Calculated properties

Within r²SCAN, CaZrAs₂O₈ in No. 119 (remark: signs depend on the cell's orientation) is found to have a Pockels coefficient r51 of 3.29 pm/V and a Pockels coefficient r13 of 2.64 pm/V.
Within r²SCAN+rVV10, MnSbSe₄ in No. 10 (for T = 300 K) is found to have a median speed of the phonons responsible for heat conduction along the easiest heat-flow direction of 1.8 km s⁻¹ and a median lifetime of heat-carrying phonons along the direction of highest thermal conductivity of 13 ps.
Within r²SCAN, TaScSi₂O₈ in No. 119 is found to have a highest polar LO phonon frequency of 1120 cm⁻¹.
Within r²SCAN+SOC, electrons in the conduction band of kesterite SnZnAg₂Te₄ (remark: The undoped crystal's own electrons and holes change the coefficient by 10 μV/K or more up to 10¹⁸ per cm³ at 600 K and up to 10¹⁹ at 900 K, and the second set's often at heavier doping and lower temperature too. Those values hang on the gap, and on giving electrons and holes the same relaxation time. r2SCAN usually makes a gap too narrow. HSE06 gives these bands a gap of 0.69 eV) is found to have an absolute Seebeck coefficient S(T = 900 K) at doping level N = 1e+18 cm⁻³ of -100 uV/K, an absolute Seebeck coefficient S(T = 900 K) at doping level N = 1e+19 cm⁻³ of -231 uV/K, an absolute Seebeck coefficient S(T = 900 K) at doping level N = 1e+20 cm⁻³ of -172 uV/K and an absolute Seebeck coefficient S(T = 900 K) at doping level N = 1e+21 cm⁻³ of -71 uV/K.